First-principles data

crystal & symmetry & functional & result \\
\hline
Ra$_{2}$SrCaBr$_{8}$ & C2/m & MS-PBEl & volume 38.0 Å³ per atom \\
ZnBe$_{4}$S$_{2}$Se$_{3}$ & Imm2 & GGA-PBEsol & bulk modulus 83 GPa \\